First-principles data

According to r²SCAN, the Li3Ca2(0001) surface (R-3m, no. 166) has a NH3 adsorption energy ΔE_ads in the molecular state from r2SCAN of -0.82 eV.